Computed values

At the r2SCAN on HSE06 geometries level, a Mo substitutional on Ga (Mo_Ga) in GaN (gallium nitride) (charge +1, spin 1, about C3v symmetry, nucleus: Ga with 4 N at 1.93 to 1.99 Å, 3.17 Å from the atom with the most spin, mean of 3 alike) shows a ⁶⁹Ga quadrupolar coupling constant CQ of 16.0 MHz and a Voronoi spin population of the atom of 0.012 electrons.
At the DFT-HSE06 level, Ca on Ga's site next to a vacancy of O in beta-Ga2O3 in C2/m (charge +3, spin 1, on the Ga site with 4 O at a mean 1.84 Å and the O site with 3 Ga at a mean 1.91 Å, about C1 symmetry, nucleus: Ga with 4 O at 1.82 to 1.86 Å, 3.38 Å from the atom with the most spin) (remark: the sign means little, as η is near 1) shows a ⁶⁹Ga quadrupolar coupling constant CQ of 17.4 MHz and an electric field gradient asymmetry parameter of 0.96.